Simulation summary

| Compound | System | Theory | Remark | Eb,n (classical, CC diagram, q = +2 before capture) [eV] | Marcus electron-capture barrier, q = +2 [eV] |
|---|---|---|---|---|---|
| m-HfO2 | C-vacancy pair (CO–VO), 4-fold Hf-coordinated O site (mean distance 2.20 Å) and 3-fold Hf-coordinated O site (mean distance 2.08 Å), total magnetic moment 0 μB for q = +2 and 1 μB for q = +1, metastable configuration for q = +1 | HISS | it has rearranged away from the named sites; one charge is never the lowest (negative U); one vibration describes it poorly; the carrier moves to other atoms on the way, and a lower barrier may exist; such barriers missed their lab check, and real ones can be far lower | 0.03 | 0.00 |